a mean-field microkinetic model on rev-vdW-DF2 (worse than guessing on published processes) run on thermal ALD of Rh on Rh(100) using Rh(CH2CHCH2)3 and H2, doses: 10 Pa for 2 s then 100 Pa for 10 s, with 5 s purges (remark: this model missed its lab check; the precursor already loosens a ligand as it lands; the model has no sink for the precursor's carbon, so any that stays limits growth; saturation is unsure, as dense layers rebuild the surface; no growth of Rh; that may be false, as this functional puts deposition too far uphill) finished: net areal density of Rh atoms added per cycle at 100 °C = 0.12 atoms/nm²